Calculated properties

When TaLaO$_4$ in #36 is calculated with HSE06 hybrid DFT, the ΔE$_f$ is -3.36 eV/atom. We ran r²SCAN+SOC on YMg$_6$Ca in #123 and found that its ΔE$_f$ is -0.05 eV/atom. We ran r2SCAN meta-GGA on BaGa2 in I41/amd and found that its ΔE$_f$ is -0.48 eV/atom. We ran DFT-LDA on AuAgF6 in P312 and found that its ΔE$_f$ is -1.19 eV/atom. We ran SevenNet-0 (machine-learned potential) on Cu$_2$In$_4$Ni in #139 and found that its ΔE$_f$ is -0.01 eV/atom. We ran PET-OMAD-S (machine-learned potential) on Mg2Hg2SSeTe2 in Cmm2 and found that its ΔE$_f$ is -0.59 eV/atom. When ZnCu$_2$SiSe$_2$Te$_2$ in #42 is calculated with PET-MAD-S 1.6+D3(BJ) (machine-learned potential), the ΔE$_f$ is -0.32 eV/atom. We ran DFT (PBEsol) on InRbF₂Cl₂ in P4/mmm and found that its ΔE$_f$ is -2.07 eV/atom. When HfNa$_2$K$_2$Te$_4$ in #21 is calculated with r2SCAN meta-GGA, the ΔE$_f$ is -1.11 eV/atom. When CuRh$_2$Mg$_3$ in #123 is calculated with vdW-DF2, the ΔE$_f$ is -0.52 eV/atom. We ran r²SCAN+rVV10 on In$_2$Ga$_3$As$_4$Sb in #8 and found that its ΔE$_f$ is -0.34 eV/atom. When TiZrC in #59 is calculated with r2SCAN meta-GGA, the ΔE$_f$ is -0.74 eV/atom. We ran MACE-MPA-0 (machine-learned potential) on CdCs$_2$O$_2$ in #139 and found that its ΔE$_f$ is -1.16 eV/atom. We ran PET-MAD-S 1.6 (machine-learned potential) on Hg$_4$MgTe$_5$ in #160 and found that its ΔE$_f$ is -0.39 eV/atom. When NiMoZrHf in #99 is calculated with DFT-LDA (remark: doubtful: it includes the strain energy of another functional's geometry), the ΔE$_f$ is -0.23 eV/atom. We ran HSE06 hybrid DFT on Pt$_{10}$SiGe in #2 and found that its ΔE$_f$ is -0.30 eV/atom. When Ga$_2$In$_3$P$_2$Sb$_3$ in #160 is calculated with HSE06 hybrid DFT, the ΔE$_f$ is -0.20 eV/atom. We ran DFT (PBEsol) on PdNa$_2$O$_3$ in #12 and found that its ΔE$_f$ is -1.14 eV/atom. We ran rVV10 on Ti$_2$Te$_5$S in #6 and found that its ΔE$_f$ is -0.53 eV/atom. We ran DFT-LDA on Sr2GeO4 in Ama2 (remark: doubtful: it includes the strain energy of another functional's geometry) and found that its ΔE$_f$ is -2.79 eV/atom. We ran AM05 on In$_7$P$_2$As$_4$Sb in #160 (remark: doubtful: it includes the strain energy of another functional's geometry) and found that its ΔE$_f$ is -0.17 eV/atom. We ran r2SCAN meta-GGA on TaW2VP4 in C2 and found that its ΔE$_f$ is -0.70 eV/atom. When Ga$_3$NiHf$_2$ in #166 is calculated with PET-OMat-S (machine-learned potential), the ΔE$_f$ is -0.48 eV/atom. We ran WC on Ba2SiO4 in I4/mmm (remark: doubtful: it includes the strain energy of another functional's geometry) and found that its ΔE$_f$ is -2.77 eV/atom. Experiment gives Ba2SiO4 (Pnma) a formation enthalpy of -544.8 kcal/mol.